compound	case	functional	remark	adsorption energy for molecular (undissociated) adsorption, negative if favourable [eV]
bare TiN(100)	H2 adsorbed on a full inhibitor layer of pivalic acid (bound by tBuCOOH → C5H9O2* + ½ H2; 3.9 per nm²), 1.78 nm² cell	RPBE//r2SCAN+rVV10	r2SCAN+rVV10 missed its lab check on layers' densities and losses; the reference surface relaxed to a lower form	0.21